r2SCAN meta-GGA predicts that O6ScTi3 [Ia-3] has a cell volume per atom of 11.0 A^3/atom.
r2SCAN meta-GGA predicts that Co2Ti3W5 [P4/mmm] (remark: the magnetic order is undecided) has a total magnetic moment per atom of 0.00 μ_B/atom.
r2SCAN meta-GGA gives Co3Fe5Hf2Sc2 (10-11) [P-6m2] an E_surf of 2.37 J/m^2.
r2SCAN meta-GGA predicts that Ca3Sb [Pnma] has a ΔHf of -0.71 eV per atom.
r2SCAN meta-GGA predicts that MoS2-type rhenium dinitride has a theoretical density of 10.21 g/cm3, a decomposition energy ΔEd (compound minus competing phases) of 517 meV atom⁻¹, a cohesion energy of 5.24 eV per atom and an electronic density of states at the Fermi level N(EF) of 0.56 per eV per atom.
r2SCAN meta-GGA gives Cu2RuO3 [P-1] a cell volume per atom of 11.3 A^3/atom.
r2SCAN meta-GGA gives O2PtZn [R-3m] a total magnetic moment per atom of 0.00 μ_B/atom.
r2SCAN meta-GGA gives Ba3Bi6Hg2Mg4 [C2/m] a theoretical density of 6.93 g/cm3, a decomposition energy ΔEd (compound minus competing phases) of 40 meV atom⁻¹, a cohesion energy of 2.50 eV per atom and an electronic density of states at the Fermi level N(EF) of 0.02 per eV per atom.